DFT results

KLi₃PbO₄ (P1̄) | r2SCAN | formation enthalpy: -1.7 eV atom⁻¹
Cu₃In (P6₃/mmc) | PBEsol | magnetization M: 0.0 Bohr magnetons per atom
Ho3WO7 (C2221) | r2SCAN+U (remark: without LO-TO splitting) | highest optical phonon frequency at Γ: 844 cm^-1
Zr₃Ga₂N (P4₁32) | r2SCAN | rigidity modulus: 83 GPa | Young's modulus: 209 GPa